Simulation summary

HSE06 run on PuSi (space group F-43m) (remark: not the ground state) finished: computed Eg = 0.00 eV
r²SCAN run on monoclinic Li4SiGeS6 (space group Cm, #8), (001) plane strained biaxially by -1.5% finished: computed Eg = 1.67 eV